Formula	Symmetry	Theory	Result
monoclinic PtNi$_{8}$W$_{2}$	C2/m	r2SCAN	compression modulus 249 GPa
trigonal ZrGe$_{2}$O$_{6}$	P$\bar{3}$1m	r2SCAN	G 126 GPa; Young's modulus 321 GPa; Poisson ratio (ν) 0.27; volumetric mass density 5.87 g/cc; bulk modulus B 234 GPa; universal anisotropy index (5G_V/G$_{R}$ + K$_{V}$/K$_{R}$ − 6) 0.45
tetragonal Zn$_{4}$IrNi$_{5}$	P4/mmm	r2SCAN	calculated E$_{g}$ 0.00 eV
triclinic C$_{7}$H$_{12}$Cl$_{3}$NO$_{4}$S	P$\bar{1}$	r²SCAN + spin-orbit coupling	valence-band spin splitting Δ$_{v}$ 0.00 meV; valence-band spin-splitting coefficient α 0.00 eV Å; conduction-band spin splitting 0.00 meV; spin-splitting coefficient α for conduction electrons 0.00 eV Å